DFT results

PBEsol gives CdZn$_2$Te$_3$ [C222$_1$] (remark: doubtful) a mean electronic relative permittivity of 9.100, a mean lattice thermal conductivity at 300 K of 6.374 W/(m K), a mean lattice thermal conductivity at 300 K with a single isotope of each element of 6.497 W/(m K) and a long-wavelength refractive index (mean over directions) of 3.017.
BEEF-vdW predicts that WNbRuCu [P2/m] has a formation energy of 0.10 eV per atom.
r²SCAN predicts that YCuZnAl$_2$ [I4mm] has a density of states within about 0.2 eV of the Fermi level of 0.347 states/eV per atom, a Drude plasma energy (mean over directions) of 5.886 eV, a Drude plasma energy (in the basal plane) of 5.951 eV, a Drude plasma energy (along c) of 5.752 eV, a resistivity times mean free path, ρλ (mean over directions) of 12.13 10⁻¹⁶ Ω m² and a resistivity times mean free path, ρλ (in the basal plane) of 11.93 10⁻¹⁶ Ω m².
PBEsol0 gives RbCd$_2$BO$_3$Br$_2$ [R32] a computed smallest direct gap of 5.312 eV.